Computed values

With r2SCAN-L, we obtain for Rh3Cu in P-6m2 (remark: doubtful: it includes the strain energy of another functional's geometry) a ΔEf of 0.07 eV atom⁻¹. With DFT (PBEsol), we obtain for 3R-copper gallium oxide a ΔEf of -1.38 eV atom⁻¹. With r2SCAN meta-GGA, we obtain for Mo2Sb3 in #12 a ΔEf of 0.02 eV atom⁻¹. Calculations on Al4CuPt in #12 with r2SCAN+D3(BJ)-ATM yield a ΔEf of -0.57 eV atom⁻¹. Calculations on Ga6LaY2 in #166 with BEEF-vdW yield a ΔEf of -0.64 eV atom⁻¹. Calculations on Ba2PSb2Sc2 in #139 with MACE-MPA-0 (machine-learned potential) yield a ΔEf of -1.10 eV atom⁻¹. With MACE-MPA-0 (machine-learned potential), we obtain for CCr2Zn in #166 a ΔEf of -0.06 eV atom⁻¹. Calculations on Co3Ni2Rh in #156 with vdW-DF-C09 (remark: doubtful: it includes the strain energy of another functional's geometry) yield a ΔEf of 0.06 eV atom⁻¹. With DFT (PBEsol), we obtain for La2Pd3Pt9Sb2 in I4/mmm a ΔEf of -0.52 eV atom⁻¹. Calculations on Cu2IrNi2Ta in #44 with LAK (remark: doubtful: it includes the strain energy of another functional's geometry) yield a ΔEf of -0.15 eV atom⁻¹. Calculations on CuO4Y2 in #64 with SevenNet-l3i5 (machine-learned potential) yield a ΔEf of -2.67 eV atom⁻¹. Calculations on BiBr6InRb2 in #146 with PBEsol+D3 (remark: doubtful: it includes the strain energy of another functional's geometry) yield a ΔEf of -1.37 eV atom⁻¹. Calculations on Co6Ir in #187 with PET-OMat-S (machine-learned potential) yield a ΔEf of 0.04 eV atom⁻¹. With HSE06 hybrid DFT, we obtain for ordered AgGaTe0.5Se1.5 in #42 (remark: doubtful: it includes the strain energy of another functional's geometry) a ΔEf of -0.50 eV atom⁻¹. Calculations on Ta2ZnBr2Cl4 in C2/m with HSE06+D3(BJ) (remark: doubtful: it includes the strain energy of another functional's geometry) yield a ΔEf of -1.02 eV atom⁻¹. With DFT (PBEsol), we obtain for VNi3 in Pmmn a ΔEf of -0.27 eV atom⁻¹. Calculations on AsAuSe in #29 with SevenNet-l3i5 (machine-learned potential) (remark: doubtful: it includes the strain energy of another functional's geometry) yield a ΔEf of -0.03 eV atom⁻¹. Calculations on a 2D sheet of ordered Hf0.75Zr0.25Se0.25Te1.75 in #8 (1-layer) with vdW-DF (remark: doubtful: it includes the strain energy of another functional's geometry) yield a ΔEf of -0.85 eV atom⁻¹. With TM, we obtain for Au5Ba2Pt5 in #47 (remark: doubtful: it includes the strain energy of another functional's geometry) a ΔEf of -0.42 eV atom⁻¹. Calculations on OsSbTe in #14 with r2SCAN+SOC (remark: doubtful: it includes the strain energy of another functional's geometry) yield a ΔEf of -0.11 eV atom⁻¹. With PBEsol+D3(BJ), we obtain for ordered Al0.5Ga0.5GeS3 in #149 (remark: doubtful: it includes the strain energy of another functional's geometry) a ΔEf of -0.68 eV atom⁻¹. Calculations on Rb2CaZn2Se4 in C2/m with DFT-LDA (remark: doubtful: it includes the strain energy of another functional's geometry) yield a ΔEf of -1.19 eV atom⁻¹. Calculations on Sc3Pd2Al2Ga2 in Pm with MS-PBEl (remark: doubtful: it includes the strain energy of another functional's geometry) yield a ΔEf of -0.85 eV atom⁻¹. With DFT (PBEsol), we obtain for Hf2N2Ti in #12 a ΔEf of -1.61 eV atom⁻¹.